Simulation summary

formula & space group & system & functional & remark & mean electron mass [electron masses] & expt. \\
\hline
GeSc$_2$Se$_2$Te$_2$ & No. 119 & - & r²SCAN & - & 0.37 & - \\
quartz (silica) & No. 152 & - & GGA-PBE & - & 0.50 & SiO2 (amorphous): electron mass = 0.5 m_e (film, tunnelling effective mass, thermally grown thin oxide, Fowler-Nordheim tunnelling) \\
ordered Ga$_{0.5}$Al$_{0.5}$N & No. 156 & under biaxial strain of -1.2% in the (0001) plane & GGA-PBE & - & 0.24 & - \\
SnGe$_2$O$_6$ & No. 21 & P = 5 GPa & GGA-PBE & - & 0.41 & - \\
ordered In$_{0.25}$Ga$_{0.75}$Te & No. 156 & - & PBE+D3(BJ) & doubtful: the gap is so narrow that the bands may be inverted & 0.29 & - \\
cubic K2SnBr6 & Fm-3m & - & GGA-PBEsol & - & 0.28 & - \\
Cu$_3$TaAs$_2$I$_2$ & No. 35 & under biaxial strain of -1.5% in the (010) plane & PW91 & doubtful & 1.02 & - \\
ordered InSe$_{0.25}$S$_{0.75}$ & No. 1 & - & PBE+D3(BJ) & - & 0.26 & - \\
AgCuO & Cmcm & +1.5% biaxial strain in the (100) plane & GGA-PBEsol & - & 5.05 & - \\
Pb$_2$Ge$_3$C$_5$ & No. 5 & - & GGA-PBEsol & - & 0.14 & - \\
monoclinic NiP2 & C2/c & - & LDA & doubtful: the gap is so narrow that the bands may be inverted & 0.08 & - \\
ZrSi$_2$N$_4$ & No. 6 & - & r²SCAN & doubtful: the k-points may have missed a band edge, or a crossing of bands & 1.05 & - \\
w-boron nitride & No. 186 & biaxially strained by +1.6% in the (11$\bar{2}$0) plane, cell otherwise fixed & GGA-PBEsol & - & 0.42 & - \\
LaInV$_2$O$_8$ & No. 119 & - & GGA-PBE & - & 1.52 & - \\
ordered Sn$_{0.5}$Ge$_{0.5}$O$_2$ & No. 12 & at the lattice parameters of SnSiO$_4$ & GGA-PBE & - & 0.48 & - \\
hexagonal CsMgCl3 & P63/mmc & +1.5% uniaxial strain along [0001] & GGA-PBEsol & - & 0.38 & - \\